Simulation summary

With r2SCAN+SOC, we obtain for the (001) HfPo surface (Fm3̄m) (5.9-Å-thick slab) an E_vac − E_F of 3.39 eV.
Calculations on the (100) Y₃Pd₂ surface (P4/mbm) (11.5-Å-thick slab) with DFT (PBEsol) yield an E_vac − E_F of 3.42 eV.
Calculations on the (101̄0) Sc₄RuZnGa₂ surface (R3̄m) (4.0-Å-thick slab) with r2SCAN meta-GGA yield an E_vac − E_F of 3.42 eV.
Calculations on the (100) surface of UAsS (P4/nmm) (9.5 Å film) with DFT (PBEsol) yield an E_vac − E_F of 3.74 eV.
Calculations on the (110) Ca₂In₂Bi₃ surface (C2/m) (8.7-Å-thick slab) with r2SCAN meta-GGA yield an E_vac − E_F of 3.85 eV.
Calculations on the (0001) surface of IrRh3Cu3 (P63/m) (4.3 Å film) with r2SCAN+SOC yield an E_vac − E_F of 5.07 eV.
With DFT (PBEsol), we obtain for a slab cut parallel to the (110) plane of RhNiCuGa (ca. 8 Å thick, outermost copper exchanged for gold) an E_vac − E_F of 5.16 eV.
Calculations on the (101) Ca₄SnP surface (P4/mmm) (12.3-Å-thick slab) with r2SCAN meta-GGA yield an E_vac − E_F of 1.99 eV.
Calculations on the (100) surface of SrAg5Se4 (Immm) (6.3 Å film) with r2SCAN meta-GGA yield an E_vac − E_F of 4.41 eV.
With DFT-LDA, we obtain for the (010) Y₂CuAl₃ surface (Cm) (11.1-Å-thick slab) an E_vac − E_F of 4.01 eV.
With HSE06 hybrid DFT, we obtain for the (10-10) surface of Hf3RhPd2Al3 (P-62m) (18.6 Å film) an E_vac − E_F of 3.94 eV.
Calculations on the (100) Zr₆B₂CS₃ surface (C2/m) (15.0-Å-thick slab) with r2SCAN+SOC yield an E_vac − E_F of 3.57 eV.
Calculations on the (101̄0) ScZrIn surface (P6₃/mmc) (17.3-Å-thick slab) with vdW-DF2 yield an E_vac − E_F of 3.88 eV.
With DFT (PBEsol), we obtain for a (10-10) film of ZrTiMn4 (about 12 Å thick, with Co for the outermost Mn) (remark: doubtful) an E_vac − E_F of 3.80 eV.
With vdW-DF2, we obtain for the (101̄0) BaCa₃Pd surface (P6₃/mmc) (7.0-Å-thick slab) an E_vac − E_F of 2.88 eV.
Calculations on the (010) surface of BaAg5Zn2 (Immm) (11.4 Å film) with WC yield an E_vac − E_F of 3.27 eV.
Calculations on the (10-10) surface of LaAg3Sb2 (P-3m1) (8.0 Å film) with r2SCAN meta-GGA yield an E_vac − E_F of 4.22 eV.
Calculations on the (110) surface of Fe2AlSi (P4/mmm) (15.7 Å film) with r2SCAN meta-GGA yield an E_vac − E_F of 4.63 eV.
With DFT (PBEsol), we obtain for the (101̄0) CoNi₂Ga₆ surface (P3̄m1) (10.4-Å-thick slab) an E_vac − E_F of 4.49 eV.
Calculations on the (112̄0) NiAg₂Al₅ surface (R3m) (7.1-Å-thick slab) with HSE12 (remark: doubtful: the cells may differ in a second way, such as a distortion that only some of them made, so their differences needn't come from the stated change) yield an E_vac − E_F of 4.15 eV.
Calculations on the (100) surface of KAgF5 (C2/m) (4.2 Å film) with mBEEF yield an E_vac − E_F of 9.11 eV.
Calculations on the (100) SrRuNiSi₂ surface (I4̄m2) (4.0-Å-thick slab) with r2SCAN meta-GGA yield an E_vac − E_F of 4.12 eV.
With r2SCAN+SOC, we obtain for the (110) CuSnSb₂ surface (I4̄2d) (10.9-Å-thick slab) an E_vac − E_F of 4.73 eV.
With HSE06 hybrid DFT, we obtain for the (100) Ag₈Sn₃ surface (C2/m) (13.6-Å-thick slab) an E_vac − E_F of 4.16 eV.
Calculations on the (112̄0) CaLaNi₄Ge₂ surface (P6̄m2) (10.2-Å-thick slab) with r2SCAN meta-GGA yield an E_vac − E_F of 3.59 eV.
Calculations on the (101) surface of Mg5Y (P4/mmm) (6.7 Å film) with TM yield an E_vac − E_F of 3.60 eV.
Calculations on the (101) Sr₅Ca surface (P4/mmm) (13.2-Å-thick slab) with vdW-DF2 yield an E_vac − E_F of 2.82 eV.
With DFT-LDA, we obtain for the (100) TaNb₂Mo₃ surface (Pmma) (9.1-Å-thick slab) an E_vac − E_F of 4.44 eV.
Calculations on a slab cut parallel to the (110) plane of Pt₈Pd (thickness ≈ 12 Å, indexed as {100} in the underlying cubic cell) with r2SCAN meta-GGA yield an E_vac − E_F of 5.75 eV.
With r2SCAN meta-GGA, we obtain for the (100) surface of YbCr2Si2 (I4/mmm) (7.4 Å film) (remark: doubtful) an E_vac − E_F of 3.86 eV.
With DFT (PBEsol), we obtain for a (101) film of Ta2Al (about 10 Å thick) an E_vac − E_F of 4.26 eV.
With r2SCAN meta-GGA, we obtain for the (101̄1) V₂Ru surface (P3̄m1) (10.7-Å-thick slab) an E_vac − E_F of 3.95 eV.